Simulation summary

## tetragonal K₂Ge₂Cl₃Br₃ (P4̄m2)
GGA-PBEsol results
volume: 30 Å³/atom

## GeSi5N8 (Pm), +0.75% biaxial strain in the (001) plane
GFN1-xTB (tight binding) results
volume: 12 Å³/atom